At the HSE06 level, the Ta_Zr–Cl_O pair in baddeleyite (zirconium oxide) (charge 0, spin 1, on the O site with 3 Zr at a mean 2.09 Å, about C1 symmetry, nucleus: Zr with 6 O at 2.03 to 2.26 Å and 1 Cl at 2.61 Å, 3.63 Å from the atom with the most spin) shows a site spin magnetisation (Voronoi-cell integration) of 0.009 electrons, a s-orbital spin population in the atom's PAW sphere of 0.002 electrons and a d-orbital spin population in the atom's PAW sphere of 0.006 electrons.